Computed values

Q: What does r2SCAN give for the (100) surface of PdAu4Ag3 in I4/mmm (6.1 Å film)?
A: The mean distance to the nearest neighbour is 2.845 Å, the distance between the film's outermost nuclei is 4.142 Å and the shortest distance between two atoms is 2.814 Å.

Task: estimate the r2SCAN result for the (010) surface of Ru3Pt2Ag in Cm (4.1 Å film).
Answer: surface energy 2.28 J/m²